Simulation summary

When Mo2Se3Te in P3m1 (+2.4% biaxial strain in the (0001) plane) is calculated with PET-OMAD-S+D3(BJ) (machine-learned potential), the energy relative to the unstrained cell is 14.50 meV/atom and the mean in-plane stress, positive in tension is 4.730 GPa.

When Co2NiSi6 in P-3m1 is calculated with WC, the density of states within about 0.2 eV of the Fermi level is 0.227 states/eV per atom.